Simulation summary

| crystal | space group | system | functional | remark | substitution energy [eV] |
|---|---|---|---|---|---|
| fcc Cu | - | substitutional Mo dopant, 1 in every 27 substituted | PET-OMat-S (machine-learned potential) | - | 1.94 |
| monoclinic Ta2Ti6Si5Ge3 | Pm, monoclinic | Zr-for-Ta substitution (next to 3 Ge, 5 Si, 2 Ta and 2 Ti), 1 in every 4 substituted | DFT (PBEsol) | - | -0.67 |
| monoclinic B6P5Sb | Cm, monoclinic | Ge-for-P substitution (site 4 of 5), 1 in every 10 substituted | PET-OMAD-S (machine-learned potential) | - | 1.66 |
| rhombohedral Cu3NbS3Se | R3m, rhombohedral | P-for-Se substitution, 1 in every 4 substituted | rev-vdW-DF2 | doubtful: it includes the strain energy of another functional's geometry | 1.57 |
| hexagonal Pt2Zn3Sn2 | P63/mmc, hexagonal | Al-for-Zn substitution (9-fold site), 1 in every 18 substituted | PET-OMat-S (machine-learned potential) | - | -0.49 |
| rhombohedral Hf4Ti4C5 | R3m, rhombohedral | Si-for-C substitution (site 3 of 3), 1 in every 10 substituted | hybrid DFT (HSE06) | - | 1.99 |
| tetragonal Ga7As2Sb5 | I-4m2, tetragonal | Sn-for-Sb substitution (site 3 of 3), 1 in every 10 substituted | optB88-vdW | doubtful: it includes the strain energy of another functional's geometry | 0.62 |
| rhombohedral LaAlO3 | - | As-for-O substitution, 1 in every 24 substituted | DFT (PBEsol) | - | 10.31 |